When SiCl₄ on GaN(101̄0) (F on every top Ga, H on every top N, one each) (coverage 1.01 per nm², reacted: split into SiFCl3 (with F from the surface, unbound) and Cl (on Ga), 1 Si-Cl bond opened) is calculated with RPBE-D3//r2SCAN+rVV10 (remark: not checked against measurements; other products may be lower), the energy change on reactive adsorption of the gas-phase molecule (negative if exothermic) is -1.25 eV.
When Mo(NH₃)(CO)₄* dissociation to Mo(NH₃)(CO)₃* + CO* on β-Mo₂N(001) (Mo/N termination) is calculated with RPBE//rev-vdW-DF2 (remark: only an estimate, as no saddle converged), the transition-state energy relative to the adsorbed reactant is 0.30 eV.
We ran PBE0-D3(BJ)//ωB97X-D3(BJ) on the gas-phase dissociative electron attachment e⁻ + MoOCl(NEt2) → MoOCl + NEt2⁻ (remark: not checked against measurements; a ground state's spin is unsure) and found that its thermochemical threshold at 0 K is 2.72 eV.
When the reaction N-H* + WF6 → N-WF5* + HF on amorphous Si₃N₄ with 4.3×10¹⁴ cm⁻² NH₂ and 4.3×10¹⁴ cm⁻² NH (1.16 nm² supercell, gas pressure 10 Pa) is calculated with transition-state theory on rev-vdW-DF2//r2SCAN+rVV10 (remark: this method missed its lab check on sticking probabilities; its edge-sharing tetrahedra may be unusually reactive; one patch of a glass that a learned potential made; the saddle may be that of another motion; the slab has a lower form), the lg(k_rev/s⁻¹), T = 250 °C is 12.3 and the log10 of the reaction probability at 250 °C is -0.7.
We ran r²SCAN on Si replacing Ru at the I_1 fault, (0001) plane, in Ru [No. 194] (remark: this method missed its lab check) and found that its Δγ per 1% of sites (dilute random solution estimate) is -12.4 mJ/m².
When the jump of one solute Fe atom into a neighboring Al vacancy in Al [Fm-3m] (2.83 Å jump with fractional vector 0, 0.5, 0.5) is calculated with r2SCAN + a wind-force scattering model (remark: this method missed its lab check; the functionals differ widely), the electron-wind coefficient K = Z*_wind ρ for current along the jump (negative for a push along the electron flow) is -489 uOhm cm.
When an O atom (bonded to 1 In and 2 Ga at 1.83 to 2.25 Å) in a-InGaZnO₄ at a low density of 5.53 g/cm³ (undefected host, quenched structure no. 5) is calculated with r²SCAN (remark: such values missed their lab check; a learned potential made the glass), the oxygen-17 quadrupolar coupling C_Q is 5.09 MHz and the electric-field-gradient (EFG) asymmetry η is 0.82.
When a vacant P site in zinc-blende GaP (charge 0, spin 1/2, about Cs symmetry, nucleus: Ga with 3 P at 2.39 to 2.49 Å, 3.59 Å from the atom with the most spin) is calculated with r2SCAN on HSE06 geometries (remark: this charge is never the stable one; rough, as it's sensitive to the k-mesh; the isotropic part lacks core polarization; in a test radical the isotropic part was over 25% off the all-electron value), the isotropic hf interaction constant a of ⁶⁹Ga is 282 MHz and the ⁶⁹Ga anisotropic hyperfine parameter b (A∥ = a + 2b) is 14.7 MHz.
We ran r2SCAN ΔSCF on r2SCAN+rVV10 geometries on an F atom (bonded to Xe, and to Hf of the surface) of intact adsorbed XeF2 on hydroxylated monoclinic HfO₂ (1̄11) facet with 2.3 terminal OH and 2.3 μ-OH groups per nm² (θ = 0.76 nm⁻²) (remark: not checked against measurements; at best metastable, as a reacted form is lower; less sure, as electrons probably drifted into a level that the hole pulls down) and found that its F 1s binding energy minus that of F bonded to Xe in gaseous XeF₂ is -0.76 eV and its final-state term of ΔBE(F 1s) vs. gas-phase XeF₂ (reference F bonded to Xe) is -1.69 eV.
We ran scalar-relativistic ωB97M-V on the indium–xenon neutral-atom pair in isolation (energies in the center-of-mass system, collision at zero impact parameter, lowest state found) (remark: not checked against measurements) and found that its distance of closest approach at 1 eV is 2.649 Å, its distance of closest approach at 3 eV is 2.319 Å, its distance of closest approach at 10 eV is 1.948 Å, its distance of closest approach at 30 eV is 1.615 Å, its distance of closest approach at 100 eV is 1.274 Å and its distance of closest approach at 300 eV is 1.008 Å.
When the surface reaction CHCH₂CCCHCHC_ads → CHCHCCCHCHC_ads + H_ads on single-crystal Ir(211) is calculated with r2SCAN+rVV10//rev-vdW-DF2 (remark: the same calculation in rev-vdW-DF2 missed its lab check), the transition-state energy relative to the adsorbed reactant is 0.85 eV.
When a-In-Ga-Zn-O (In:Ga:Zn = 1:1:2) containing an O_i defect (where, in charge state 0, a peroxide bond joins an O lying 1.96 Å from Zn and 2.16 Å from In to an O lying 2.00 and 2.25 Å from two Zn atoms) is calculated with r²SCAN (remark: a learned potential made the glass; not checked against measurements, and a related check on crystals missed; the RPA puts such levels lower in energy; one site in one model), the trap depth E_c − E_t (-2/0) is 0.65 eV.
We ran ωB97M-V/SMD//B3LYP-D4 with no outer waters on aqueous [Ta(H2NSO3)(OH)4(H2O)] (distorted octahedral, singlet, ligand bound by 1 sulfuryl O; ligand, in any protonation state: sulfamate) and found that its Wiberg bond order from Ta to the ligand's sulfuryl O is 0.35, its min. Ta–O(hydroxo) Wiberg bond order (WBO) is 0.91, its maximum Ta–OH Wiberg bond index is 0.99 and its WBI(Ta–OH₂) is 0.32.
We ran optB88-vdW//rev-vdW-DF2 on H₂* + F* → HF* + H* on the silicon-terminated (112) surface of tetragonal MoSi₂ (remark: not checked against measurements) and found that its reaction energy for separately adsorbed reactants and products is 1.06 eV.
When pyridine adsorbed on bare TiN(100) (molecular adsorption, coverage 0.86 nm⁻²) is calculated with vdW-DF2 (remark: the same calculation in r2SCAN+rVV10 missed its lab check), the binding energy to the surface (negative if bound) is -0.48 eV.
We ran LAK + Landauer transport on the Σ75 (7-51)[11-2] symmetric tilt grain boundary in CsCl-type NiAl (remark: the same calculation in r2SCAN missed its lab check on pure metals' clean boundaries; may depend on the cell's size) and found that its RA is 0.669 fΩ m², its mean reflection coefficient for electrons is 40.8 % and its Landauer–Büttiker conductance per unit area is 0.6103 ×10¹⁵ S/m².